1. ordered In0.5Ga0.5S in I4/mcm, #140, relaxed from P4/ncc: PET-OMAD-S (machine-learned potential) (remark: doubtful: it includes the strain energy of another functional's geometry) enthalpy of formation -0.6 eV per atom
2. Cd2AsI in P-6m2, at 0.5 GPa: DFT-r2SCAN mean density of states in a window of roughly ±0.2 eV centred on EF 0.183 states/eV per atom, Fermi-surface average of vF 4.730 10⁵ m/s
3. Au6CSi2 in P-62m: PET-OMat-S (machine-learned potential) mean atomic volume 17 A^3/atom
4. orthorhombic CsPbBr3: DFT (LDA) calculated minimum direct band gap 2.760 eV
5. ZnSiN2 in P3m1, #156, pressure: 3 GPa: PET-OMAD-S (machine-learned potential) (remark: without LO-TO splitting) highest phonon wavenumber at q = 0 (without LO–TO splitting) 1013 1/cm
6. Sc3TeSe2 in P-3m1, #164: PBE+D3(BJ) mean atomic volume 23 A^3/atom
7. Zn2HfSiO6 in R3, #146: DFT-PBEsol orientationally averaged effective hole mass (harmonic average) 2.901 m0
8. Ga3As2Sb in Imm2, #44: DFT-PBEsol enthalpy of formation -0.2 eV per atom
9. YScAlN3 in Imm2, #44, +3.6% (001) biaxial strain: DFT-r2SCAN orientationally averaged effective hole mass (harmonic average) 0.463 m0, energy relative to the unstrained structure 38.55 meV per atom, ⟨σ∥⟩ (tension positive) 14.26 GPa
10. In2O3 in C2/m, #12: HSE06@PBE calculated minimum direct band gap 2.479 eV [experiment: In2O3 (Ia-3): optical gap 3.75 eV (direct, undoped)]
11. Pb2TiSnO6 in Pmm2, #25: DFT-r2SCAN electron effective mass 0.60 m0
12. hcp Pd: DFT-PBE (remark: without LO-TO splitting) highest phonon wavenumber at q = 0 (without LO–TO splitting) 208 1/cm